Relaxed structures from a DFT study of Ga on Hf's site near the interface of amorphous HfO2 on amorphous In3GaZn2O8

They can include metastable forms and reference structures, such as a clean host or a free molecule. Learned potentials proposed many of the starting structures, and made any amorphous part.

A periodic cell (Ga11Hf39In30O160Zn20, charge -1), relaxed in HSE06:
260
Lattice="11 0 0 0 11 0 0 0 26.6804" pbc="T T T"
O 4.348 5.786 0.322
In 1.719 9.243 0.261
O 5.046 0.036 0.528
O 3.478 8.292 0.715
Ga 0.832 4.079 0.752
O 10.509 5.399 0.921
In 9.64 1.826 0.953
Zn 5.073 1.891 1.11
O 0.407 7.789 1.116
O 7.037 5.311 1.425
Zn 6.901 7.395 1.415
O 7.427 9.682 1.469
O 8.854 7.362 1.561
In 9.605 9.404 1.792
In 1.908 0.944 1.919
O 0.607 2.589 1.913
O 0.694 10.22 1.891
O 1.941 5.075 1.959
In 4.854 9.525 1.952
In 3.659 6.535 2.097
Zn 7.215 0.418 2.313
O 3.564 2.152 2.437
Zn 5.941 4.14 2.443
In 8.9 5.28 2.357
Ga 0.73 6.465 2.4
O 9.233 0.42 2.488
O 6.454 2.294 2.513
O 9.177 3.217 2.768
O 5.377 7.632 2.754
O 3.106 10.41 2.915
Zn 3.023 3.824 3.26
O 2.115 7.371 3.257
O 4.603 5.045 3.435
O 5.757 10.711 3.55
O 10.487 5.997 3.657
In 1.513 9.262 3.687
Zn 4.19 0.838 3.861
O 10.238 9.106 3.881
Zn 7.774 2.449 3.978
In 0 3.336 4.009
O 7.888 5.635 4.24
O 0.645 1.275 4.325
In 9.921 0.119 4.539
O 1.841 4.001 4.735
In 5.747 6.592 4.664
In 9.217 7.398 4.68
O 7.987 0.685 4.949
O 7.259 8.11 4.861
In 6.607 9.945 5.331
O 3.443 1.299 5.521
O 9.783 3.665 5.633
O 7.053 3.1 5.683
O 3.801 6.911 5.663
O 1.81 9.307 5.733
Ga 8.077 4.66 5.854
In 2.575 5.26 6.211
In 1.503 1.087 6.279
O 6.306 5.529 6.349
O 4.712 9.704 6.315
O 10.614 0.014 6.543
Ga 3.316 8.473 6.506
O 9.88 7.915 6.559
Ga 4.234 0.394 6.937
Zn 5.496 3.594 6.861
In 7.597 1.427 6.969
Zn 0.295 9.16 6.995
O 7.412 10.362 7.21
O 5.54 1.571 7.406
O 8.806 5.301 7.445
O 0.973 5.497 7.443
O 3.816 4.241 7.456
In 10.547 3.947 7.676
O 2.709 0.255 7.924
O 0.828 2.229 7.932
Ga 9.138 7.028 7.952
O 9.059 2.3 8.072
Zn 6.353 6.053 8.18
O 2.766 8.107 8.222
In 10.267 0.564 8.594
O 7.524 7.541 8.731
O 6.319 4.08 8.79
O 0.442 9.761 8.874
Zn 1.438 6.704 8.95
In 7.018 9.627 9.093
O 10.395 6.996 9.299
Zn 5.398 1.312 9.436
Zn 2.097 1.917 9.391
In 4.288 4.453 9.507
In 2.577 9.755 9.556
O 5.022 10.383 9.566
O 7.271 1.282 9.731
In 7.988 3.361 9.777
O 9.992 4.217 9.799
O 5.24 6.409 9.827
O 9.013 10.033 9.75
O 3.964 2.454 9.907
O 2.623 5.596 10.132
Ga 10.499 8.782 10.289
O 10.373 1.189 10.547
O 1.319 8.045 10.7
O 2.295 0.433 10.751
Ga 9.759 5.887 10.795
In 6.944 7.033 11.038
In 3.704 7.143 11.112
O 1.585 2.912 11.184
O 7.967 5.256 11.173
O 6.641 9.063 11.157
In 8.471 0.575 11.263
O 9.136 7.646 11.325
O 3.568 9.134 11.513
Ga 5.152 10.104 11.548
In 10.548 3.012 11.629
O 8.454 2.706 11.819
Zn 0.735 0.361 11.856
In 3.55 1.914 11.956
In 1.973 4.752 12.012
O 10.812 9.65 12.113
O 5.419 0.871 12.216
O 3.983 4.048 12.17
O 10.825 5.193 12.174
O 5.366 6.766 12.55
In 1.362 8.274 12.84
Zn 7.958 4.23 12.95
O 2.589 6.54 12.891
O 8.046 10.686 13.037
In 9.105 8.777 13.085
O 10.82 1.496 13.173
Ga 4.774 5.193 13.356
O 2.621 0.965 13.585
O 5.204 9.848 13.673
O 6.284 4.223 13.827
O 10.682 7.471 13.841
O 1.235 3.927 13.957
Zn 5.799 8.007 14.031
O 7.696 7.757 14.112
Hf 6.353 0.415 14.212
O 9.189 4.623 14.424
Hf 0.023 5.592 14.39
Zn 3.373 10.283 14.359
Zn 9.803 0.717 14.722
Hf 1.201 2.033 14.678
O 2.262 8.672 14.749
O 5.228 1.956 15.101
O 4.256 5.42 15.124
O 8.073 0.488 15.387
O 0.504 10.93 15.397
Zn 8.307 6.713 15.552
Ga 3.191 7.062 15.63
O 10.45 2.438 15.665
O 4.837 8.009 15.719
Hf 5.781 3.973 15.783
O 1.555 6.073 15.794
O 2.472 2.37 16.225
O 10.049 5.954 16.247
O 5.871 10.778 16.186
O 3.137 10.725 16.304
O 7.469 2.852 16.398
Hf 9.261 3.872 16.422
O 6.966 5.478 16.402
Hf 1.403 9.719 16.661
Hf 4.352 1.228 16.83
O 7.661 7.955 17.064
Hf 5.816 8.937 17.199
Hf 7.788 0.952 17.311
O 4.616 3.426 17.358
O 2.548 7.852 17.417
O 10.826 8.299 17.388
O 0.188 4.139 17.574
Hf 0.685 6.421 17.62
O 9.483 10.711 17.657
Hf 2.071 3.335 17.9
O 9.266 2.108 18.23
O 8.674 4.686 18.21
O 5.951 1.298 18.313
Hf 9.062 8.834 18.333
Hf 7.104 6.046 18.356
O 5.35 7.409 18.464
O 7.242 10.055 18.527
O 1.309 10.684 18.476
O 4.52 9.902 18.551
O 3.38 1.885 18.678
O 2.201 5.199 18.728
O 0.921 2.164 19.112
Hf 10.513 0.587 19.207
O 6.011 4.809 19.321
Hf 5.25 3.005 19.44
Hf 10.088 3.702 19.416
Hf 3.609 8.152 19.356
O 10.707 5.882 19.518
O 8.379 7.214 19.501
O 1.498 7.738 19.802
O 10.034 9.518 19.994
Hf 5.922 10.71 20.037
Hf 2.518 0.679 20.08
O 6.835 2.449 20.514
Hf 1.542 5.798 20.637
O 4.534 1.052 20.73
O 9.856 1.96 20.687
O 8.74 4.505 20.729
O 3.64 6.583 20.659
O 2.741 9.722 20.745
O 0.659 0.207 20.997
O 0.505 4.004 21.044
O 5.12 9.07 20.951
O 4.31 3.704 21.147
Hf 9.322 6.35 21.131
Hf 0.719 9.097 21.195
O 7.359 10.672 21.389
O 2.318 1.936 21.713
O 0.109 6.987 21.909
Hf 7.5 3.502 21.988
Hf 0.337 2.162 22.061
O 8.06 7.616 22.102
Hf 4.401 5.507 22.22
O 6.42 5.223 22.383
O 2.273 5.649 22.54
Hf 4.163 2.161 22.646
Hf 3.92 9.155 22.587
Hf 8.219 9.531 22.66
O 1.973 8.577 22.828
O 10.233 9.416 22.8
O 4.209 0.053 23.126
O 8.861 5.363 23.079
O 6.204 2.374 23.259
O 8.9 2.623 23.275
O 4.803 7.38 23.281
O 4.048 4.062 23.634
O 0.61 0.686 23.721
O 0.429 3.256 23.815
Hf 7.275 6.594 23.794
Hf 1.355 6.881 23.814
O 7.287 8.655 24.265
O 8.624 10.918 24.251
Hf 9.726 4.222 24.545
O 3.216 1.843 24.564
Hf 7.547 1.712 24.664
Hf 10.522 10.262 24.685
O 6.145 0.207 24.941
O 10.944 5.92 24.91
O 3.762 9.218 24.851
O 5.771 5.814 25.002
O 2.817 6.32 25.048
O 0.593 8.519 25.241
Hf 4.136 0.133 25.261
Hf 1.175 1.916 25.252
O 8.045 3.516 25.48
O 8.425 6.261 25.479
Hf 3.853 4.351 25.598
Hf 4.5 7.404 25.579
Hf 7.306 9.906 26.072
O 10.855 0.587 26.19
O 10.599 3.134 26.21
O 9.307 9.163 26.218
O 2.166 3.525 26.278
Zn 6.766 4.693 26.302
O 5.268 3.204 26.411
Hf 10.033 7.12 26.36
O 2.383 0.299 26.503
O 7.962 0.974 26.623
O 6.049 8.319 26.558

A periodic cell (Ga11Hf39In30O160Zn20, net moment 1 μB), relaxed in HSE06:
260
Lattice="11 0 0 0 11 0 0 0 26.6804" pbc="T T T"
O 4.349 5.785 0.324
In 1.72 9.246 0.269
O 5.05 0.034 0.529
O 3.481 8.293 0.714
Ga 0.83 4.083 0.755
O 10.505 5.399 0.917
In 9.639 1.83 0.958
Zn 5.068 1.891 1.109
O 0.411 7.788 1.117
O 7.034 5.315 1.427
Zn 6.901 7.399 1.42
O 7.426 9.681 1.47
O 8.855 7.364 1.559
In 9.604 9.407 1.793
In 1.901 0.946 1.927
O 0.604 2.593 1.914
O 0.691 10.22 1.894
O 1.94 5.08 1.958
In 4.849 9.527 1.958
In 3.657 6.536 2.099
Zn 7.209 0.418 2.309
O 3.56 2.154 2.434
Zn 5.939 4.142 2.443
In 8.898 5.282 2.353
Ga 0.731 6.468 2.405
O 9.229 0.422 2.487
O 6.449 2.295 2.508
O 9.173 3.218 2.766
O 5.375 7.635 2.754
O 3.103 10.412 2.916
Zn 3.02 3.825 3.254
O 2.115 7.373 3.264
O 4.6 5.046 3.436
O 5.754 10.714 3.551
O 10.485 5.996 3.656
In 1.512 9.263 3.69
Zn 4.189 0.844 3.856
O 10.237 9.107 3.883
Zn 7.77 2.446 3.966
In 10.993 3.339 4.005
O 7.887 5.638 4.236
O 0.642 1.276 4.32
In 9.917 0.121 4.532
O 1.832 4.003 4.726
In 5.743 6.594 4.658
In 9.212 7.399 4.672
O 7.983 0.684 4.944
O 7.254 8.109 4.869
In 6.604 9.946 5.328
O 3.435 1.303 5.514
O 9.78 3.666 5.635
O 7.051 3.101 5.669
O 3.799 6.914 5.662
O 1.809 9.314 5.738
Ga 8.076 4.661 5.845
In 2.56 5.271 6.189
In 1.496 1.092 6.271
O 6.299 5.522 6.339
O 4.71 9.707 6.32
O 10.607 0.018 6.538
Ga 3.315 8.474 6.504
O 9.873 7.913 6.555
Zn 5.487 3.593 6.822
Ga 4.227 0.398 6.924
In 7.595 1.433 6.951
Zn 0.283 9.163 6.981
O 7.41 10.368 7.209
O 5.537 1.573 7.397
O 3.801 4.224 7.418
O 8.792 5.298 7.447
O 0.972 5.495 7.444
In 10.54 3.948 7.669
O 2.708 0.27 7.926
O 0.815 2.227 7.932
Ga 9.132 7.026 7.944
O 9.045 2.301 8.076
Zn 6.357 6.047 8.162
O 2.772 8.103 8.224
In 10.257 0.567 8.583
O 7.517 7.54 8.735
O 6.312 4.08 8.778
Zn 1.433 6.703 8.942
O 0.433 9.763 8.866
In 7.008 9.638 9.084
O 10.382 6.995 9.296
Zn 5.389 1.317 9.413
Zn 2.099 1.913 9.375
In 4.275 4.453 9.447
In 2.566 9.758 9.537
O 5.01 10.386 9.567
O 7.256 1.284 9.744
In 7.977 3.358 9.77
O 9.986 4.217 9.798
O 5.234 6.403 9.816
O 9.001 10.031 9.751
O 3.961 2.463 9.906
O 2.626 5.58 10.13
Ga 10.486 8.783 10.271
O 10.364 1.185 10.541
O 2.292 0.429 10.75
O 1.312 8.036 10.675
Ga 9.76 5.885 10.791
In 6.956 7.039 10.989
In 3.698 7.14 11.088
O 1.588 2.91 11.184
O 7.963 5.254 11.177
O 6.629 9.06 11.157
In 8.462 0.572 11.259
O 9.132 7.642 11.327
O 3.55 9.125 11.513
Ga 5.134 10.096 11.53
In 10.547 3.011 11.603
Zn 0.719 0.365 11.841
O 8.453 2.705 11.822
In 3.544 1.887 11.937
In 1.975 4.749 12.01
O 10.808 9.651 12.097
O 5.411 0.843 12.236
O 3.968 4.005 12.219
O 10.824 5.191 12.179
O 5.381 6.747 12.536
In 1.364 8.284 12.796
Zn 8.002 4.239 12.945
O 2.583 6.546 12.883
O 8.057 10.679 13.042
In 9.11 8.769 13.085
O 10.828 1.515 13.167
Ga 4.866 5.148 13.27
O 2.626 0.982 13.589
O 5.175 9.813 13.679
O 10.7 7.485 13.836
O 6.324 4.235 13.863
O 1.26 3.95 13.979
Zn 5.806 8 14.005
O 7.699 7.77 14.138
Hf 6.357 0.354 14.208
O 9.2 4.653 14.437
Hf 0.047 5.614 14.38
Zn 3.356 10.324 14.355
Zn 9.784 0.741 14.692
Hf 1.211 2.04 14.678
O 2.213 8.743 14.726
O 5.267 1.907 15.108
O 4.236 5.434 15.099
O 8.075 0.45 15.407
O 0.488 10.976 15.397
Zn 8.304 6.688 15.557
O 10.461 2.439 15.662
Ga 3.059 7.287 15.671
O 4.83 7.882 15.702
Hf 5.924 3.824 15.822
O 1.595 6.102 15.798
O 2.484 2.385 16.231
O 10.084 5.964 16.247
O 5.842 10.714 16.168
O 3.106 10.724 16.311
O 7.552 2.818 16.387
Hf 9.335 3.888 16.426
O 6.913 5.478 16.395
Hf 1.336 9.785 16.703
Hf 4.355 1.187 16.85
O 7.661 7.926 17.073
Hf 5.82 8.901 17.194
Hf 7.829 0.91 17.333
O 4.673 3.395 17.33
O 2.508 7.939 17.426
O 10.813 8.303 17.401
O 0.192 4.137 17.576
Hf 0.686 6.435 17.644
O 9.509 10.695 17.681
Hf 2.066 3.331 17.917
O 8.669 4.683 18.188
O 5.977 1.281 18.306
O 9.275 2.093 18.254
Hf 7.098 6.035 18.363
Hf 9.054 8.817 18.359
O 5.339 7.405 18.47
O 4.536 9.906 18.525
O 7.245 10.031 18.507
O 1.294 10.719 18.499
O 3.391 1.884 18.678
O 2.204 5.204 18.72
O 0.922 2.177 19.139
Hf 10.504 0.591 19.253
O 6.003 4.799 19.318
Hf 10.084 3.705 19.434
Hf 3.619 8.174 19.395
Hf 5.265 2.991 19.455
O 10.708 5.89 19.508
O 8.37 7.203 19.512
O 1.507 7.744 19.803
O 10.031 9.514 20.012
Hf 5.917 10.703 20.03
Hf 2.514 0.703 20.107
O 6.846 2.446 20.519
Hf 1.548 5.806 20.647
O 4.539 1.049 20.728
O 9.851 1.978 20.712
O 8.722 4.516 20.71
O 3.642 6.58 20.66
O 2.734 9.741 20.747
O 5.094 9.061 20.928
O 0.653 0.216 21.02
O 4.319 3.7 21.15
O 0.492 4.023 21.051
Hf 9.324 6.349 21.148
Hf 0.719 9.1 21.212
O 7.359 10.645 21.368
O 2.319 1.953 21.728
O 0.118 6.992 21.905
Hf 7.512 3.504 22
Hf 0.334 2.176 22.09
O 8.069 7.616 22.108
Hf 4.407 5.508 22.227
O 6.425 5.222 22.386
O 2.277 5.653 22.543
Hf 3.921 9.158 22.606
Hf 4.173 2.168 22.662
Hf 8.227 9.533 22.665
O 1.981 8.58 22.831
O 10.241 9.415 22.808
O 4.212 0.058 23.126
O 8.865 5.354 23.069
O 6.212 2.376 23.259
O 8.912 2.628 23.284
O 4.811 7.383 23.275
O 4.053 4.064 23.637
O 0.608 0.697 23.729
O 0.438 3.27 23.829
Hf 7.277 6.595 23.8
Hf 1.361 6.883 23.827
O 8.628 10.923 24.247
O 7.291 8.656 24.264
O 3.223 1.848 24.571
Hf 9.725 4.231 24.561
Hf 7.551 1.712 24.674
Hf 10.524 10.266 24.697
O 3.771 9.219 24.848
O 6.147 0.209 24.941
O 10.948 5.925 24.913
O 5.773 5.817 25.003
O 2.822 6.321 25.048
O 0.6 8.523 25.244
Hf 4.138 0.136 25.269
Hf 1.179 1.918 25.266
O 8.043 3.518 25.485
O 8.436 6.25 25.47
Hf 3.853 4.35 25.605
Hf 4.505 7.405 25.587
Hf 7.305 9.907 26.075
O 10.857 0.588 26.199
O 10.598 3.133 26.212
O 9.308 9.165 26.217
O 2.167 3.527 26.285
Zn 6.761 4.691 26.307
O 5.268 3.202 26.409
Hf 10.036 7.124 26.364
O 2.385 0.301 26.505
O 7.965 0.973 26.625
O 6.055 8.316 26.555

A periodic cell (Ga11Hf39In30O160Zn20, charge +1), relaxed in HSE06:
260
Lattice="11 0 0 0 11 0 0 0 26.6804" pbc="T T T"
O 4.343 5.786 0.326
In 1.717 9.243 0.269
O 5.056 0.028 0.524
O 3.48 8.293 0.717
Ga 0.827 4.079 0.751
O 10.504 5.396 0.918
In 9.645 1.82 0.955
Zn 5.076 1.884 1.106
O 0.405 7.788 1.118
O 7.036 5.307 1.423
Zn 6.901 7.392 1.416
O 7.427 9.684 1.47
O 8.854 7.362 1.565
In 9.607 9.404 1.795
In 1.909 0.945 1.914
O 0.6 2.586 1.907
O 0.695 10.221 1.896
O 1.938 5.072 1.962
In 4.855 9.525 1.96
In 3.658 6.535 2.105
Zn 7.213 0.415 2.321
O 3.564 2.154 2.431
Zn 5.932 4.136 2.432
In 8.897 5.279 2.356
Ga 0.731 6.465 2.403
O 9.231 0.419 2.49
O 6.448 2.289 2.517
O 9.176 3.219 2.782
O 5.381 7.632 2.757
O 3.109 10.413 2.917
Zn 3.02 3.823 3.254
O 2.114 7.368 3.268
O 4.604 5.043 3.441
O 5.759 10.71 3.562
O 10.489 5.989 3.66
In 1.521 9.263 3.691
Zn 4.195 0.848 3.85
O 10.246 9.11 3.89
Zn 7.767 2.447 3.973
In 10.995 3.35 4.005
O 7.894 5.638 4.247
O 0.64 1.289 4.33
In 9.927 0.122 4.535
O 1.841 3.992 4.74
In 5.758 6.588 4.658
In 9.225 7.401 4.676
O 7.265 8.105 4.887
O 7.994 0.683 4.955
In 6.614 9.943 5.336
O 3.445 1.309 5.514
O 7.074 3.101 5.692
O 9.797 3.675 5.656
O 3.813 6.912 5.672
O 1.824 9.321 5.745
Ga 8.091 4.666 5.856
In 2.584 5.263 6.19
In 1.506 1.109 6.265
O 4.721 9.71 6.339
O 6.309 5.523 6.353
Ga 3.325 8.473 6.505
O 10.624 0.029 6.556
O 9.891 7.916 6.564
Zn 5.505 3.599 6.836
Ga 4.244 0.409 6.916
In 7.623 1.429 6.96
Zn 0.297 9.173 6.987
O 7.424 10.367 7.221
O 5.558 1.576 7.405
O 3.816 4.223 7.439
O 8.803 5.302 7.466
O 1 5.495 7.459
In 10.557 3.956 7.673
O 2.733 0.296 7.941
O 0.834 2.233 7.949
Ga 9.148 7.032 7.951
O 9.07 2.294 8.107
Zn 6.373 6.066 8.171
O 2.781 8.105 8.235
In 10.304 0.578 8.606
O 6.323 4.093 8.795
O 7.541 7.549 8.761
O 0.474 9.77 8.886
Zn 1.446 6.702 8.952
In 7.039 9.647 9.097
O 10.412 7.001 9.297
Zn 5.405 1.318 9.41
Zn 2.15 1.901 9.353
In 4.293 4.469 9.467
In 2.621 9.763 9.533
O 5.029 10.386 9.59
O 7.271 1.277 9.754
In 7.985 3.37 9.768
O 10.001 4.228 9.805
O 5.245 6.422 9.823
O 9.041 10.054 9.767
O 3.982 2.472 9.918
O 2.624 5.583 10.152
Ga 10.519 8.794 10.279
O 10.418 1.176 10.596
O 2.322 0.439 10.741
O 1.314 8.021 10.713
Ga 9.78 5.904 10.798
In 6.955 7.05 11.022
In 3.715 7.14 11.114
O 1.599 2.875 11.222
O 7.99 5.281 11.197
O 6.683 9.094 11.184
In 8.479 0.579 11.27
O 9.175 7.671 11.321
O 3.572 9.134 11.514
In 10.545 3.046 11.598
Ga 5.163 10.105 11.551
O 8.462 2.712 11.808
Zn 0.793 0.391 11.884
In 3.597 1.927 11.955
In 1.99 4.735 12.032
O 10.873 9.675 12.148
O 5.44 0.874 12.241
O 3.982 4.032 12.222
O 10.846 5.191 12.18
O 5.378 6.767 12.547
In 1.361 8.245 12.847
Zn 7.949 4.228 12.944
O 2.606 6.525 12.904
In 9.131 8.766 13.084
O 8.152 10.724 13.097
O 10.768 1.514 13.193
Ga 4.789 5.203 13.369
O 2.571 0.909 13.516
O 5.217 9.851 13.668
O 6.292 4.223 13.849
O 10.678 7.435 13.844
O 1.216 3.867 13.967
Zn 5.805 8.006 14.029
O 7.703 7.764 14.104
Hf 6.332 0.436 14.233
O 9.221 4.526 14.424
Hf 0.028 5.554 14.405
Zn 3.387 10.234 14.352
Zn 9.719 0.632 14.623
Hf 1.237 1.947 14.675
O 2.236 8.671 14.744
O 5.195 1.962 15.102
O 4.262 5.432 15.138
O 8.037 0.486 15.423
O 0.464 10.97 15.392
O 10.359 2.418 15.577
Zn 8.311 6.772 15.574
Ga 3.175 7.064 15.628
O 4.815 8.022 15.703
Hf 5.753 3.979 15.799
O 1.543 6.062 15.791
O 2.436 2.351 16.213
O 10.01 5.954 16.243
O 5.832 10.783 16.18
O 3.102 10.738 16.265
O 7.418 2.845 16.428
O 7.027 5.442 16.396
Hf 9.179 3.904 16.467
Hf 1.385 9.715 16.675
Hf 4.334 1.215 16.847
O 7.634 7.963 17.065
Hf 5.785 8.947 17.196
Hf 7.766 0.955 17.336
O 4.551 3.426 17.351
O 2.509 7.873 17.392
O 10.8 8.318 17.373
O 0.178 4.101 17.498
Hf 0.687 6.453 17.625
O 9.459 10.732 17.679
Hf 2.087 3.345 17.891
O 9.306 2.156 18.131
O 8.671 4.711 18.243
O 5.929 1.295 18.317
Hf 9.039 8.848 18.349
Hf 7.071 6.087 18.352
O 5.333 7.409 18.453
O 4.493 9.91 18.527
O 7.217 10.056 18.518
O 1.304 10.693 18.458
O 3.366 1.869 18.673
O 2.169 5.209 18.703
O 0.924 2.182 19.098
Hf 10.525 0.593 19.204
O 6.003 4.799 19.268
Hf 10.123 3.713 19.421
Hf 3.597 8.163 19.388
Hf 5.236 2.999 19.454
O 10.704 5.87 19.481
O 8.366 7.217 19.497
O 1.49 7.739 19.782
O 10.033 9.524 19.983
Hf 5.896 10.696 20.044
Hf 2.513 0.692 20.104
O 6.843 2.469 20.492
O 9.849 1.968 20.642
Hf 1.54 5.804 20.646
O 3.627 6.564 20.644
O 4.528 1.057 20.729
O 8.754 4.495 20.723
O 2.719 9.729 20.741
O 5.077 9.05 20.921
O 0.643 0.213 20.989
O 0.506 4.006 21.036
O 4.304 3.706 21.144
Hf 9.307 6.346 21.141
Hf 0.704 9.096 21.204
O 7.334 10.652 21.381
O 2.303 1.941 21.723
O 0.104 6.983 21.878
Hf 7.503 3.509 21.993
Hf 0.313 2.157 22.078
O 8.055 7.614 22.098
Hf 4.395 5.511 22.238
O 6.416 5.226 22.369
O 2.265 5.654 22.54
Hf 3.906 9.153 22.607
Hf 4.16 2.165 22.662
Hf 8.214 9.529 22.665
O 1.965 8.573 22.822
O 10.231 9.409 22.793
O 4.204 0.053 23.12
O 8.854 5.358 23.066
O 6.208 2.369 23.239
O 8.921 2.616 23.25
O 4.797 7.381 23.267
O 4.048 4.062 23.637
O 0.598 0.691 23.712
O 0.437 3.261 23.81
Hf 7.269 6.594 23.8
Hf 1.356 6.88 23.834
O 8.628 10.916 24.24
O 7.283 8.653 24.261
Hf 9.729 4.222 24.543
O 3.219 1.842 24.566
Hf 7.552 1.703 24.655
Hf 10.521 10.258 24.69
O 3.763 9.214 24.844
O 6.146 0.208 24.934
O 10.937 5.92 24.906
O 5.763 5.815 24.998
O 2.816 6.321 25.048
O 0.596 8.516 25.24
Hf 4.137 0.13 25.266
Hf 1.176 1.914 25.253
O 8.033 3.519 25.445
O 8.424 6.256 25.473
Hf 3.852 4.349 25.609
Hf 4.5 7.405 25.595
Hf 7.303 9.909 26.078
O 10.86 0.58 26.187
O 10.591 3.129 26.201
O 9.304 9.162 26.215
O 2.161 3.524 26.277
Zn 6.768 4.689 26.299
O 5.267 3.205 26.415
Hf 10.028 7.119 26.365
O 2.386 0.297 26.5
O 7.968 0.978 26.611
O 6.054 8.314 26.556
